r2SCAN meta-GGA predicts that Co substituting for Si at the (131) twin boundary in C54 TiSi2 (1.37 solute atoms per nm², with a the shortest axis and c the longest) has a shortest Co–Si interatomic distance of 2.32 Å, a shortest Co–Ti interatomic distance of 2.46 Å, a Bader charge q_B of the Co impurity of -0.69 e and an expansion normal to the boundary relative to the clean boundary of -0.06 Å.

DFT (PBEsol) predicts that interstitial B diffusion along the Σ5 (310)[001] symmetric tilt boundary of CsCl-type RuAl (remark: not checked against measurements) has a migration energy along [001] of 0.32 eV, a migration energy along [1-30] of 2.45 eV, a lowest-direction migration energy relative to bulk of -1.04 eV and a migration barrier in the easiest direction minus the bulk's, plus the segregation energy of -2.45 eV.

r2SCAN meta-GGA gives Sn incorporated on the Mo sublattice (SnMo) in molybdenum mononitride (Pnma) (remark: not checked against measurements; the perfect host can distort, which makes this less sure) a defect formation energy of dissolved Sn, chemical potentials fixed by bulk Sn and bulk Mo of 4.15 eV.

HISS predicts that O_i near the a-Al2O3/1L-MoS2 interface (z = 5.5 Å into a-Al2O3 (z = 0 at interface 1), bonding neighbors: q = +1, 2 Al + 1 O, and q = -2, 3 Al) (remark: one site in one model; not converged with the cell's size; its depth differs with its charge; the same calculation in HSE06 missed its lab check) has a Hubbard U of the defect level, U_eff, with q = -1 as the middle charge state of -0.32 eV.

transition-state theory on rev-vdW-DF2//r²SCAN+rVV10 gives the reaction O-H* + ZrCp(NMe2)3 → O-Zr(C5H5)(NMe2)2* + HNMe2 (first ligand exchange) on monoclinic HfO2(-111) with a hydroxylated surface: terminal OH 2.3 nm⁻², bridging OH 2.3 nm⁻², H2O 2.3 nm⁻² (slab model with a 1.31 nm² lateral cell) (remark: r2SCAN+rVV10 missed its lab check on barriers) a log10[k(100 °C)/s⁻¹], starting from the adsorbed state of 10.4, a log10[k(200 °C)/s⁻¹], starting from the adsorbed state of 11.0, a log10[k(300 °C)/s⁻¹], starting from the adsorbed state of 11.4 and a log10[k(400 °C)/s⁻¹], starting from the adsorbed state of 11.6.

r²SCAN-D4//ωB97X-D3(BJ) predicts that the oxidative addition reaction MoI4 + N2H4 → Mo(NH2)2I4 in the gas phase (remark: the same calculation in ωB97M-V missed its lab check on activation energies; a lower saddle may exist) has a ΔH_TS (T = 298 K, triplet, step 1/2, rel. to separated reactants) of -53.0 kJ/mol.

r2SCAN meta-GGA predicts that a Si–Al defect pair (SiN–AlSi) in β-silicon nitride (P6_3/m) (N site surrounded by 3 Si atoms averaging 1.73 Å away, m_tot(q = +2) = 0 μB, m_tot(q = +1) = 1 μB) (remark: it has rearranged away from the named sites; one charge is never the lowest (negative U); such values missed their lab check) has a photoluminescence linewidth at 0 K for recombination of a conduction-band electron with the defect in charge state +2 of 0.51 eV.

r²SCAN+rVV10 gives single Nb atom on freestanding pristine monolayer PtS2 in the 1T phase (as adsorbed) (remark: this method missed its lab check) a normal distance to the central plane of the 2D layer of 0.71 Å.

HISS predicts that F occupying the oxygen site in amorphous 5:1:6 In-Ga-Zn oxide (where the host O had one 1.87 Å bond to Ga and three bonds to Zn of 2.02, 2.10 and 2.14 Å) (remark: a learned potential made the glass; not checked against measurements; one site in one model; one of its charges may have a lower form; may include the glass's own relaxation; includes a lasting rearrangement of the glass) has a charge-state transition level (1+/1-) under the CBM of -0.68 eV.

r²SCAN+rVV10 gives an interstitial O atom (O_i) in ordered Mg0.5Zn0.5Se (P-4m2) (ordered phase of the alloy) (remark: the spin is unsure; a lower state may be missing) a number of unpaired electrons in the +1 charge state of 1, a number of unpaired electrons in the 0 charge state of 0.0, a number of unpaired electrons in the -2 charge state of 0.0 and an on-site magnetic moment of O in the +1 charge state, integrated over the PAW sphere of 0.08 μ_B.

rev-vdW-DF2 predicts that an ordered monolayer of the amine C6H7N (R-NH2 → RNH2*, R = phenyl) on clean β-Ga2O3(010) (4.37 molecules/nm², 3 per cell) (remark: not checked against measurements; the uncoated surface has a lower, rebuilt form) has a monolayer formation energy per molecule from the uncoated substrate and the vapor (negative values favorable) of -1.67 eV and an areal reaction energy ΔE/A (uncoated surface and gas as reference, ΔE < 0 favorable) of -7.3 eV/nm².

HSE06 on r²SCAN geometries predicts that AlSb (F-43m) with a substitutional magnesium concentration of 1.1×10²¹ cm⁻³ (6.25% of the aluminum sublattice) (ordered neutral dopants, r2SCAN+rVV10 lattice parameters of the pristine host, spin-orbit coupling neglected) (remark: this method missed its lab check) has a calculated E_g(charged) − E_g(neutral) for the undoped host with as many holes in jellium of 0.010 eV, a hole effective mass from the plasma frequency (undoped host in jellium, same p) of 0.437 m_0 and an unscreened plasma energy of the undoped host at the same hole concentration with a jellium background of 1.84 eV.

r²SCAN+rVV10//rev-vdW-DF2 gives the reaction Cu(CF3C(O)CC(CF3)O)(hfac)* → Cu(hfac)* + CF3C(O)CC(CF3)O* on Al/Cu-terminated η2-CuAl(001) (axes b < c < a) (hfac: hexafluoroacetylacetonate) (remark: the same calculation in rev-vdW-DF2 missed its lab check; only an estimate, as no saddle converged) an E_TS − E_IS, with the adsorbed reactant as initial state of 0.68 eV.

rev-vdW-DF2 gives C2H5 adsorbed on Ir(111) precovered with 2.9 CH2CHCH2 per nm² (1.03 nm² cell) (remark: this method missed its lab check on clean surfaces) an E_form using CH4 gas and H2 gas as references of 0.94 eV and a coverage-induced change in adsorption energy from the clean surface (positive if weaker) of 0.16 eV.

HSE06-D3(BJ) on r²SCAN+rVV10 geometries gives a bilayer of MoSiGeN4 (N-Ge-N-Mo-N-Si-N from the bottom) on MoSi2N4 midway between AbBcBbA BcCaCcB and AbBcBbA CaAbAaC stacking (bottom-up stacking notation, uppercase anions, strained into a commensurate 1×1 cell) (remark: not checked against measurements; sensitive to the layer spacing, which this method didn't relax) an energy referenced to the AbBcBbA BcCaCcB stacking configuration of 22.58 meV per unit cell.

PBEsol + Landauer transport predicts that Ru at the Σ3 (110) twist grain boundary in bcc Mo (substituting for Mo, 2.37 solute atoms per nm²) (remark: the same calculation in r2SCAN missed its lab check on pure metals' clean boundaries; may not be converged) has a segregation-induced change in GB specific resistance of 0.005 fΩ m², an ASR (area-specific resistance) of 0.747 fΩ m², a mean electron reflection probability of 47.2 % and a Landauer conductance per unit area of 0.6322 ×10¹⁵ S/m².